{"compound": "rhombohedral Pt2PdMg4", "space_group": "R-3m, rhombohedral", "method": "MACE-MPA-0 (machine-learned potential)", "lowest zone-centre optic mode frequency (negative when imaginary) [cm-1]": 67.77}
{"compound": "PbFCl-type BaFI", "method": "DFT (PBEsol)", "lowest zone-centre optic mode frequency (negative when imaginary) [cm-1]": 65.95, "average high-frequency dielectric constant": 3.903, "n∞ (orientational average)": 1.976, "signed birefringence (nε − nω)": -0.049}
{"compound": "trigonal CoRbO6I", "space_group": "P312, trigonal", "method": "DFT (PBEsol)", "lowest zone-centre optic mode frequency (negative when imaginary) [cm-1]": 68.07}
{"compound": "Pd9Ni2S", "space_group": "P4/mmm", "method": "MACE-MPA-0 (machine-learned potential)", "lowest zone-centre optic mode frequency (negative when imaginary) [cm-1]": -148.3}
{"compound": "orthorhombic PdCo3Fe4B4", "space_group": "Amm2, orthorhombic", "method": "PET-OMat-S (machine-learned potential)", "lowest zone-centre optic mode frequency (negative when imaginary) [cm-1]": 126.0}
{"compound": "Nb3CrAl2C2", "space_group": "P3m1", "method": "DFT (PBEsol)", "lowest zone-centre optic mode frequency (negative when imaginary) [cm-1]": 88.33}
{"compound": "YAG (Al5Y3O12)", "method": "SevenNet-0 (machine-learned potential)", "lowest zone-centre optic mode frequency (negative when imaginary) [cm-1]": 109.9}
{"compound": "trigonal TiInNaF6", "space_group": "P312, trigonal", "method": "PET-OMat-S (machine-learned potential)", "lowest zone-centre optic mode frequency (negative when imaginary) [cm-1]": 51.10}
{"compound": "tetragonal TiHfC", "space_group": "P4/nmm, tetragonal", "method": "PET-MAD-S 1.6 (machine-learned potential)", "lowest zone-centre optic mode frequency (negative when imaginary) [cm-1]": 142.1}
{"compound": "tetragonal Al3WTi2Sc2", "space_group": "I-4m2, tetragonal", "method": "PET-OMat-S (machine-learned potential)", "lowest zone-centre optic mode frequency (negative when imaginary) [cm-1]": 102.8}
{"compound": "tetragonal ReCs2F2I4", "space_group": "I4/mmm, tetragonal", "method": "PET-OMat-S (machine-learned potential)", "lowest zone-centre optic mode frequency (negative when imaginary) [cm-1]": -25.23}
{"compound": "CrMn2Fe", "space_group": "Fm-3m", "method": "MEAM (force field)", "lowest zone-centre optic mode frequency (negative when imaginary) [cm-1]": 203.3}
{"compound": "tetragonal Pt7W", "space_group": "I4/mmm, tetragonal", "method": "EAM (force field)", "lowest zone-centre optic mode frequency (negative when imaginary) [cm-1]": 66.23}
{"compound": "FeCo4Pt6Cu", "space_group": "Pmm2", "method": "EAM (force field)", "lowest zone-centre optic mode frequency (negative when imaginary) [cm-1]": 65.36}
{"compound": "AlB2-type CrB2", "space_group": "P6/mmm", "method": "DFT (PBEsol)", "lowest zone-centre optic mode frequency (negative when imaginary) [cm-1]": 425.4}
{"compound": "tetragonal Ni9Mn2Sb", "space_group": "P4/mmm, tetragonal", "method": "SevenNet-0 (machine-learned potential)", "lowest zone-centre optic mode frequency (negative when imaginary) [cm-1]": 74.35}
{"compound": "triclinic GaAuClBr3", "space_group": "P1, triclinic", "method": "PET-OMAD-S (machine-learned potential)", "lowest zone-centre optic mode frequency (negative when imaginary) [cm-1]": 20.62}
{"compound": "WCoNiCu", "space_group": "Pmmm", "method": "HSE06 hybrid DFT", "lowest zone-centre optic mode frequency (negative when imaginary) [cm-1]": 81.48}
{"compound": "Nb8Ga", "space_group": "I4/mmm", "method": "DFT (PBEsol)", "lowest zone-centre optic mode frequency (negative when imaginary) [cm-1]": 84.62}
{"compound": "trigonal CaRbSbI6", "space_group": "P312, trigonal", "method": "PET-MAD-S 1.6 (machine-learned potential)", "lowest zone-centre optic mode frequency (negative when imaginary) [cm-1]": 19.88}
{"compound": "hexagonal Al2Ir3Sr", "space_group": "P6/mmm, hexagonal", "method": "DFT (PBEsol)", "lowest zone-centre optic mode frequency (negative when imaginary) [cm-1]": -97.42}
{"compound": "tetragonal NiNbNO", "space_group": "P4/nmm, tetragonal", "method": "HSE06 hybrid DFT", "lowest zone-centre optic mode frequency (negative when imaginary) [cm-1]": -301.9}
{"compound": "orthorhombic B4AlP3Sb2", "space_group": "Imm2, orthorhombic", "method": "PET-MAD-S 1.6 (machine-learned potential)", "lowest zone-centre optic mode frequency (negative when imaginary) [cm-1]": 87.76}
{"compound": "tetragonal Al4Fe5Mn", "space_group": "P4/mmm, tetragonal", "method": "DFT-LDA", "remark": "doubtful", "lowest zone-centre optic mode frequency (negative when imaginary) [cm-1]": 111.5}
{"compound": "monoclinic Ni3Pd3Fe2", "space_group": "Pm, monoclinic", "method": "PET-OMat-S (machine-learned potential)", "lowest zone-centre optic mode frequency (negative when imaginary) [cm-1]": 52.96}
{"compound": "C6H2F2N2O", "space_group": "P212121", "method": "rVV10", "lowest zone-centre optic mode frequency (negative when imaginary) [cm-1]": 19.50}
{"compound": "trigonal AgRbSiF6", "space_group": "P312, trigonal", "method": "r2SCAN meta-GGA", "lowest zone-centre optic mode frequency (negative when imaginary) [cm-1]": -33.25}
{"compound": "orthorhombic Co4PtMn", "space_group": "Cmmm, orthorhombic", "method": "PET-OMat-S (machine-learned potential)", "lowest zone-centre optic mode frequency (negative when imaginary) [cm-1]": 120.5}
{"compound": "orthorhombic FeMnNb", "space_group": "Imma, orthorhombic", "method": "PET-OMat-S (machine-learned potential)", "lowest zone-centre optic mode frequency (negative when imaginary) [cm-1]": 109.9}
{"compound": "orthorhombic Ga2BN3", "space_group": "Imm2, orthorhombic", "system": "P = 5 GPa", "method": "GAM", "lowest zone-centre optic mode frequency (negative when imaginary) [cm-1]": 160.6}
{"compound": "monoclinic Pt2PSb2Cl", "space_group": "P21, monoclinic", "method": "PET-OMat-S (machine-learned potential)", "lowest zone-centre optic mode frequency (negative when imaginary) [cm-1]": 23.54}
{"compound": "tetragonal Al2NiIr2CrTi2", "space_group": "P-4m2, tetragonal", "method": "DFT (PBEsol)", "lowest zone-centre optic mode frequency (negative when imaginary) [cm-1]": 115.7}